First-principles data

crystal, space group, system, functional, remark, result
lanthanum zirconate, C2/m, "chlorine at the oxygen position, site 2c at 0 0 0.5", r2SCAN with HSE06 band edges, -, unpaired electrons (charge +1) 0.00; unpaired electrons (charge 0) 1; unpaired electrons (charge -1) 0.00
strontium hydroxide, Pnma, yttrium at the strontium position, r2SCAN with HSE06 band edges, -, unpaired electrons (charge +1) 0.00; unpaired electrons (charge 0) 1; unpaired electrons (charge -1) 0.00
diamond cubic silicon, -, substitutional sulfur, r2SCAN with HSE06 band edges, further charges may be stable, unpaired electrons (charge +2) 0.00; unpaired electrons (charge +1) 1; unpaired electrons (charge 0) 0.00
Ruddlesden–Popper Sr3Ti2O7, I4/mmm, interstitial O, r2SCAN with HSE06 band edges, -, unpaired electrons (charge +1) 1; unpaired electrons (charge 0) 0.00; unpaired electrons (charge -2) 0.00
Cu₂Ga₂Se₃S, C2, sulfur vacancy, r2SCAN with HSE06 band edges, -, unpaired electrons (charge 0) 0.00; unpaired electrons (charge -1) 1; unpaired electrons (charge -2) 0.00
magnesium germanium nitride, Cm, "aluminum at the germanium position, site 2a at 0.75 0 0.27", r2SCAN with HSE06 band edges, further charges may be stable, unpaired electrons (charge 0) 1; unpaired electrons (charge -1) 0.00
Ag2SiO3, P212121, B on Si's site, r2SCAN with HSE06 band edges, -, unpaired electrons (charge 0) 1; unpaired electrons (charge -1) 0.00
RbKS, Pnma, rubidium vacancy, r2SCAN+rVV10 with HSE06 band edges, further charges may be stable, unpaired electrons (charge 0) 1; unpaired electrons (charge -1) 0.00